We ran GW (G₀W₀@PBE) on B1 C2 N1 (P222_1, #17) (uniaxially strained by +2% along [001], zero transverse strain) and found that its calculated smallest valence-to-conduction band gap at the same k-point is 3.672 eV.
When Sn6SSe5 (C2/m) is calculated with PBE, the enthalpy of formation is -0.4 eV/atom.
When ordered NiSi0.25Ge0.75 (Pm, #6) (uniaxial strain ε = +2% along [010]) is calculated with PET-OMat-S (machine-learned potential), the volume per atom is 13 Å3/atom.
We ran r2SCAN on Mo1 O5 Pb2 (C2/m, #12) (uniaxially strained by +2% along [010], zero transverse strain) and found that its calculated smallest valence-to-conduction band gap at the same k-point is 3.350 eV.
When NbCr2MoN4 (Pmm2) is calculated with PBEsol, the volume per atom is 9 Å3/atom.
When ordered Ge0.1875Si0.8125 (Cm, #8) ((001) plane strained biaxially by +1.6%) is calculated with PET-OMAD-S (machine-learned potential), the volume per atom is 21 Å3/atom.
When β-Ga2O3 (C2/m, #12) ((100) plane strained biaxially by +2%) is calculated with PBEsol, the calculated smallest valence-to-conduction band gap at the same k-point is 2.145 eV. Experimentally, unstrained Ga2O3 (β, monoclinic, C2/m) has a smallest direct gap of 4.76 eV.
When Se4 Sn1 V1 (P3m1, #156) ((0001) plane strained biaxially by -3%) is calculated with r2SCAN+rVV10, the DOS near E_F (about ±0.2 eV) is 0.368 states/eV per atom, the spin polarization near the Fermi level is 68.66 % and the maximum site-projected spin moment is 1.408 μ_B.